Calculated properties

[HSE06] H interstitial in amorphous Sn-Zn-O (Sn:Zn = 1:2), mean of the values at the individual sites (remark: a learned potential made the glass; not checked against measurements; leaves out levels buried in the valence band, so may be too shallow; some of its traps are shallow in r2SCAN, and may ionise in a larger cell): filled Kohn-Sham defect level relative to the conduction band minimum (charge -1, as a hydroxyl beside two trapped electrons) = -0.96 eV